{"formula": "CsCuF3", "sg": "Pbcn", "case": "compare: structure", "xc": "PBE", "electronic band gap at the PBE level [eV]": 1.13}
{"formula": "monoclinic ZnAu2RhO4", "sg": "P2/m", "case": "compare: mixture", "xc": "PBE", "electronic band gap at the PBE level [eV]": 0.00}